r2SCAN+U run on tetragonal CaV3O6 (#137) finished: largest atomic moment = 1.60 μB, magnetisation = 0.56 T, size of the spin polarisation at Fermi level = 100 %, lead of parallel spins over the best other order = 11 meV per magnetic atom
PBEsol+U run on rhombohedral InCr3Tc2Se8 (#166) (remark: without LO-TO splitting) finished: highest zone-center phonon frequency = 270 cm⁻¹
r2SCAN+rVV10 run on Na2Sn2Bi (Cmmm) finished: formation energy = -0.2 eV per atom
the Boltzmann equation for a metal (on r2SCAN's electron-phonon coupling, with PBEsol's spin-orbit correction) run on Nb3W (Fm-3m) finished: mean free path of electrons at 300 K in r2SCAN, with any correction for spin-orbit coupling = 4.8 nm, phonon-limited resistivity at 300 K = 11.78 μΩ cm, resistivity at 300 K of a square wire 8 nm wide in r2SCAN, with any correction for spin-orbit coupling = 18.2 μΩ cm, Drude lifetime of the electrons at 300 K in r2SCAN, with any correction for spin-orbit coupling = 5.9 fs, ratio of the highest to the lowest resistivity by direction in r2SCAN, with any correction for spin-orbit coupling = 1.00, phonon-limited resistivity at 300 K along the best direction in r2SCAN, with any correction for spin-orbit coupling = 11.78 μΩ cm
r2SCAN+U run on triclinic Na5Fe3As2O10 (#1) finished: formation energy = -1.6 eV per atom
r2SCAN+DMFT at 600 K with no U on the anions run on hexagonal perovskite Ba3TmRu2O9 (remark: as a metal, which may be false; 4f levels left out) finished: daylight transmittance of a 10 nm film by DMFT = 77.5 %, paramagnet's gap in DMFT's optics = 0.0 eV
r²SCAN run on rhombohedral SrZrP2 (#166), (10-14)-oriented surface finished: surface energy = 0.6 J/m²
r2SCAN+U+rVV10 run on hexagonal MoI3 (#193) finished: volume = 38 Å³ per atom
r2SCAN+rVV10 run on PrSmS3 (R-3), (0001) surface finished: surface energy = 0.7 J/m²
r2SCAN+U run on monoclinic ZnCrF5 (#15) finished: net magnetic moment = 0.0 μB per atom
an optimally tuned hybrid with spin-orbit coupling run on tetragonal Ag2AlBS4 (#82) finished: computed band gap = 3.7 eV
r²SCAN run on tetragonal Na8Sn (#139) finished: net magnetic moment = 0.0 μB per atom
linear response in r2SCAN run on orthorhombic LiNi4Si (#65) finished: electron-phonon coupling λ = 0.16
r²SCAN run on zircon-type ScPO4 (#141) finished: density = 3.69 g/cm³, energy above competing phases = -151 meV/atom, cohesive energy = 6.29 eV/atom [measured: density 3.7 g/cm³ (tetragonal)]
r2SCAN+rVV10 run on In2Sn5Bi2 (C2/m) finished: volume = 28 Å³ per atom
rev-vdW-DF2 run on tetragonal CsHF2 finished: density = 3.89 g/cm³, energy above competing phases = -46 meV/atom [measured: density 3.86 g/cm³]